DFT results

Crystal; Space group; System; Functional; Remark; Magnetic moment [μB per atom]
tetragonal Ni3Au5; P4mm, #99; -; LDA; -; 0.10
NaMgNdHg; F-43m; -; PBE; not the ground state; 1.03
rhombohedral Sr3PdMnO6; R-3c, #167; -; r2SCAN; -; 0.00
Sr2Mn2O5; P4/mmm; spins alternating (100) planes; PBEsol; -; 0.00
trigonal ScLuTi2O6; P-3m1, #164; under 5 GPa; PBE; -; 0.10
orthorhombic CaFe2Ta2O9; Cmc21, #36; -; PBE+U; -; 0.00
monoclinic manganese(II) iodide; C2/m, #12; uniaxial [010] strain of -0.8%; rev-vdW-DF2; -; 0.00
tetragonal Ta3VS10; P4mm, #99; in the Ta3NbS10 lattice; PBEsol; -; 0.07